{"formula": "ordered ZnS₀.₅Te₀.₅", "sg": "P3m1", "xc": "PET-OMat-S (machine-learned potential)", "V/N [A^3/atom]": 24.8}
{"formula": "MoCr", "sg": "Cmmm", "case": "1/1 SL", "xc": "LDA", "V/N [A^3/atom]": 13.2}
{"formula": "OsRu", "sg": "P6̄m2", "case": "1/1 SL", "xc": "PW91", "V/N [A^3/atom]": 14.1}
{"formula": "TiMo2RuC2", "sg": "Imm2", "xc": "PBEsol", "V/N [A^3/atom]": 11.9}